DFT results

MACE-MPA-0 (machine-learned potential) predicts that NbMoCu3Al3 [Pmm2] has a lowest zone-centre optic mode frequency (negative when imaginary) of 86.07 cm^-1.
DFT (r2SCAN) gives PbSi₄C₇ [Amm2] (remark: doubtful: it includes the strain energy of another functional's geometry) a ΔEf of 1.12 eV atom⁻¹.
DFT (r2SCAN) gives chalcopyrite copper indium telluride a Hill-averaged shear modulus GH of 21.88 GPa, a polycrystalline Young's modulus (Hill) of 57.15 GPa, a second-order elastic constant C11 of 67.50 GPa, a second-order elastic constant C12 of 40.47 GPa and a second-order elastic constant C13 of 39.75 GPa. In experiments on it, the Young's modulus is 64 GPa (chalcopyrite, ultrasound).
LDA (VWN) gives PuPt [Cmcm] a net spin moment of 2.65 μB per atom. As measured, it has a saturation moment per atom of 0.1 μB (CrB type, approximate, magnetization).
DFT (PBEsol) gives Tl2MnSiS4 [I-42m] (on the lattice of Tl2MnSiSe4) an electron effective mass m* of 0.32 m_e.
DFT (r2SCAN) predicts that LaYO3 [R-3] (R-3 order with 56% unlike pairs) has a volume of 15.9 Å^3/atom.
DFT (PBEsol) predicts that La₂Hf₂O₅Se₂ [I4/mmm] (biaxially strained by +1.5% in the (001) plane) has a directionally averaged hole effective mass (harmonic mean) of 0.545 m_e, an elastic strain energy of 5.333 meV per atom and a half-trace of the in-plane stress tensor (compression negative) of 3.258 GPa.
DFT-LDA predicts that TcCl₆ [P3̄1m] has a N(E) within ~0.2 eV of EF of 0.738 states/eV per atom and a spin polarisation near the Fermi level of 28.75 %.